1. bare TiN(100), reaction Mo(PhEt)2 → C16H19Mo* + H* (by C-H scission, on the surface's metal atoms; Mo(PhEt)2 = bis(ethylbenzene)molybdenum) at a full inhibitor layer of bis(dimethylamino)dimethylsilane (bound by SiMe2(NMe2)2 → SiC4H12N* + C2H6N*; 1.1 per nm²), 1.78 nm² cell, gas at 10 Pa: transition-state theory on optB88-vdW//r2SCAN+rVV10 (remark: not checked against measurements; with estimated vibrations) Arrhenius E_a of the reaction from the adsorbed state at 250 °C 1.79 eV, log10(k/s⁻¹) from the adsorbed state at 250 °C -4.4, log10 of the rate constant of the reverse reaction in s⁻¹ at 250 °C 11.4